compound & symmetry & case & functional & remark & magnetic moment per atom [μB per atom] \\
\hline
intermetallic Ir4PtNi & Pm, monoclinic & - & HSEsol & - & 0.43 \\
titanium ditelluride (TiTe2) & Pa-3, cubic & - & r2SCAN & - & 0.66 \\
VTe2 & P63mc & - & TPSS & - & 0.40 \\
intermetallic CuFe2CoNi & P4mm, tetragonal & - & r2SCAN & - & 1.57 \\
Ca3NiN2O & P4/mmm & - & HSE06 & not the ground state & 0.29 \\
RhPtNiGa & F-43m & +2.25% biaxial strain in the (110) plane, other dimensions held & HSE06 & - & 0.41 \\
iron nickel sulfide FeNi2S4 & C2/m, monoclinic & - & r2SCAN & doubtful: it relaxed to a cell whose proportions differ from the given one's by over 8% & 0.27 \\
rhodium cobalt arsenide Rh2CoAs & I4/mmm, tetragonal & - & r2SCAN & - & 0.57 \\
intermetallic Gd3Co6Ga2 & Im-3m, cubic & - & PBE+U & - & 1.53 \\
intermetallic LaCoZn3 & Pm-3m, cubic & - & PBEsol & - & 0.02 \\
sodium iron chromium oxide NaFeCr2O8 & C2/m, monoclinic & - & PBEsol+U & - & 0.42 \\
intermetallic Ni5Cu3 & Cmmm, orthorhombic & - & r2SCAN+rVV10 & - & 0.35 \\